Calculated properties

Formula, Space group, System, Functional, Workfunction [eV]
orthorhombic Au3Zr(100) surface, Pmmn, 12.0-Å-thick slab, HISS+SOC, 4.8
tetragonal ScZn4Zr5(110) surface, P4/mmm, 9.2-Å-thick slab, r2SCAN, 3.8
rhombohedral Co2Si3V(11-20) surface, R3m, 5.6-Å-thick slab, PBEsol, 4.7
orthorhombic AgCa2N(001) surface, Cmcm, 7.3-Å-thick slab, SG4, 2.5
tetragonal HfMnRhTi(110) surface, P4mm, 10.9-Å-thick slab, PBEsol, 4.3
GaMgRu, -, "(110) film, ≈14 Å thick, Ga → Al substitution at the outermost Ga sites", PBEsol, 4.3
hexagonal Pd2SiY(10-10) surface, P63/mmc, 11.0-Å-thick slab, PBEsol, 3.5
Co2AlSi2, P-3m1, "(10-10) surface, 6.7 Å film", LDA, 4.9
hexagonal Ga2RuY6(10-10) surface, P-62m, 6.7-Å-thick slab, r2SCAN, 3.0
Au2Zn4Zr3, -, "(001) film, t_film ≈ 14 Å, surface ∥ parent {10-11}_hex, Cu replacing the outermost Zn", HSE12s, 3.9
AsSn3Te2, -, "(110) film, ca. 12 Å thick, in the ordered crystal's own setting", PBEsol, 4.4
ZrSnTe4, P2/m, "sheet, 1 layer", rVV10, 5.4